ferruccite (NaBF4) (Cmcm), +1% biaxial strain in the (100) plane; HSE06@PBE; calculated bandgap: 10.24 eV
MoZrTe4, nanosheet; HSE; calculated bandgap: 0.00 eV